First-principles data

Ru [P63/mmc], solute Co on the (0001) surface, unreconstructed, with the B step (close-packed, with a triangular microfacet), on the vicinal (01-19) surface with terraces 10.5 Å wide on average, between A and B steps in turn, one Co per 8.1 Å of step | DFT-PBEsol (remark: the same calculation in r2SCAN+rVV10 missed its lab check) | step-edge binding energy E_b (most favourable terrace site to most favourable step site, positive for attraction to the step): 0.16 eV | ΔE_step per unit step length (Co, terrace → step): -19 meV/Å | log10 of the step-to-terrace site occupancy ratio (most stable site of each, dilute Boltzmann estimate at 25 °C): 2.6 | log10 of the step-to-terrace site occupancy ratio (most stable site of each, dilute Boltzmann estimate at 200 °C): 1.7 | log10 of the step-to-terrace site occupancy ratio (most stable site of each, dilute Boltzmann estimate at 400 °C): 1.2